Calculated properties

Ti2N2O (Cmc21), (010) surface, 6.0 Å film; DFT-PBEsol; surface energy: 1.42 J/m2
(110)-oriented bcc Nb surface, 11.7 Å thick film; DFT-PBE; mean distance to the nearest neighbour: 2.800 Å; distance between the film's outermost nuclei: 9.153 Å; shortest distance between two atoms: 2.784 Å
Ga₂AlSb₃ (gallium aluminum antimonide) (P1), point defect Zn_Ga (site 2 of 4), 1/8 substitution; DFT-PBE; substitution energy: 0.41 eV
Zr₃Ta₂C₅ (zirconium tantalum carbide) (R3̄m), (100) facet, 11.2 Å thick film; DFT-r2SCAN (remark: doubtful: it includes the strain energy of another functional's geometry); surface energy: 4.26 J/m2
(100)-oriented ordered Zr₀.₅Ti₀.₅Sn surface (Pmn2₁), 8.5 Å thick film; DFT-PBEsol; mean distance to the nearest neighbour: 2.805 Å; distance between the film's outermost nuclei: 6.772 Å; shortest distance between two atoms: 2.742 Å
NbS₄Se₄W₃ (P3m1); PBE+D3(BJ); lattice constant a: 3.244 Å; lattice constant c: 24.86 Å
CNTi₂ (R3̄m); optB86b-vdW; density of states within about 0.2 eV of the Fermi level: 0.340 states/eV per atom; mean Fermi velocity: 5.836 10⁵ m/s
sylvite (ClK), point defect S_Cl, 1/16 substitution; DFT-PBE (remark: doubtful: it includes the strain energy of another functional's geometry); substitution energy: 3.55 eV
Ti2ZrCN2 (I4/mmm); DFT-PBEsol; volume: 10.5 Å³/atom
GaSe (gallium selenide) (P6₃/mmc), (101̄0) facet, 16.3 Å thick film; DFT-PBE; mean distance to the nearest neighbour: 2.724 Å; distance between the film's outermost nuclei: 15.31 Å; shortest distance between two atoms: 2.649 Å
wurtzite BAs (P63mc), under -2% of biaxial strain in the (0001) plane; DFT-PBE; lattice constant a: 3.321 Å; lattice constant c: 5.623 Å
Al4P3As (Pm), neutral Al vacancy (site 8 of 8), 32-atom cell, from the pure elements; MACE-MPA-0 (machine-learned potential); formation energy: 3.73 eV
fluorite-type Al₂Pt (Fm3̄m), point defect Pb_Al, 1/16 substitution; DFT-PBE; lattice constant a: 6.002 Å; mean distance from the doped site to its 4 nearest neighbours: 2.715 Å; change in volume per atom: 2.905 %
In2Ga2AlP5 (R3m); DFT-PBEsol; volume: 22.2 Å³/atom
ordered In₀.₇₅Ga₀.₂₅Se₀.₇₅S₀.₂₅ (Pm); HSE06+D3(BJ)-ATM; computed band gap: 1.26 eV
MoVS₄ (molybdenum vanadium sulfide) (Pmma), ultrathin sheet, 1L; PBE+D3(BJ); mean distance to the nearest neighbour: 2.357 Å; height between the outermost atoms: 3.070 Å; lattice constant a: 3.149 Å; lattice constant b: 5.469 Å